Formula & Space group & System & measured & Theory & Remark & Result \\
\hline
FeCo$_2$Ni$_3$ & C2/m & - & - & PET-OMat-S (machine-learned potential) & - & shear modulus (Hill average) 91.23 GPa; Young's modulus (Hill average) 231.3 GPa; Poisson's ratio (Hill average) 0.268; longitudinal speed of sound in a polycrystal 5.700 km/s; transverse speed of sound in a polycrystal 3.211 km/s; elastic Debye temperature 479.1 K \\
TiTaC2 & R-3m & (11-20) surface, 4.6 Å film & - & GGA-PBE & doubtful: it includes the strain energy of another functional's geometry & surface energy 3.72 J/m2 \\
Sn2SbCl & R-3m & - & - & GGA-PBEsol & - & computed gap between filled and empty levels 0.000 eV \\
SiO2 & P1 & N substituting for O (site 3 of 8), 1 in 16 & undoped SiO2 (phase not stated): band gap 9.0 eV (300 K) & GGA-PBEsol & - & computed widest gap near the Fermi level 4.813 eV; computed gap between filled and empty levels 0.718 eV \\
BiSbTe$_3$ & Immm & - & - & PBEsol+D3(BJ) & - & density of states within about 0.4 eV of the Fermi level 0.663 states/eV per atom \\
galena (lead(II) sulfide) & Fm-3m & (001) facet, 5.9 Å thick & - & GGA-PBEsol & - & mean distance to the nearest neighbour 2.656 Å; distance between the film's outermost nuclei 2.810 Å; shortest distance between two atoms 2.656 Å \\
ReSTe & F-43m & - & - & GGA-PBE & - & formation energy -0.37 eV/atom \\
ReFe3 & P63/mmc & (0001) surface, 6.1 Å film & - & GGA-PBE & doubtful & work function 5.18 eV \\
Bi8O8Te3Se & C2/m & - & - & r2SCAN+D4 & - & mean electron effective mass 0.16 m_e \\
Au$_2$Cu$_3$ & C2/m & - & - & EAM (force field) & - & volume 13.5 Å³/atom \\
CuAgBr$_2$ & P-4m2 & - & - & PET-MAD-S 1.6 (machine-learned potential) & - & bulk modulus 40 GPa \\
hcp Ni & P63/mmc & (0001) surface, 4.1 Å film & - & GGA-PBEsol & - & net magnetic moment 0.66 μB/atom \\